{"compound": "(100) Mg3MoN4 surface", "space_group": "C2/m", "system": "film 9.0 angstroms in thickness", "method": "r²SCAN", "ionisation energy [eV]": 5.0}
{"compound": "(100) N2SbU2 surface", "space_group": "I4/mmm", "system": "film 5.7 angstroms in thickness", "method": "r²SCAN", "remark": "doubtful: it includes the strain energy of another functional's geometry", "surface formation energy [J m⁻²]": 1.5}
{"compound": "In2Rh3Y3", "space_group": "P63/mcm", "system": "Sn(In), 1 in every 8 substituted", "method": "HSE", "density of states within about 0.4 eV of the Fermi energy [states/eV per atom]": 0.500}
{"compound": "GaNSc2Y", "space_group": "P4/mmm", "method": "r2SCAN+D3(BJ)-ATM", "density of states within about 0.4 eV of the Fermi energy [states/eV per atom]": 0.434}
{"compound": "SeSn2Te2", "space_group": "R-3m", "system": "sheet, thickness of 2 layers", "method": "r2SCAN+rVV10", "cleavage energy Ecl [J m⁻²]": 0.3}
{"compound": "NTa2", "space_group": "P-31m", "system": "Mo(Ta), 1 in every 18 substituted", "method": "HSE", "density of states within about 0.4 eV of the Fermi energy [states/eV per atom]": 0.295}
{"compound": "(010) V9W surface", "space_group": "P21/m", "system": "film 8.4 angstroms in thickness", "method": "r2SCAN+SOC", "workfunction [eV]": 4.9}
{"compound": "CdF6NiRb2", "space_group": "Fm-3m", "method": "B1WC", "remark": "not the ground state", "calculated energy band gap [eV]": 4.5}